formula  space group  functional  energy of the lowest-lying plasmon mode for the most conducting or the mean polarization [eV]
Mg$_6$AgZn$_3$  P6$_3$mc, hexagonal  r²SCAN, for the best-conducting or the mean polarisation  10.85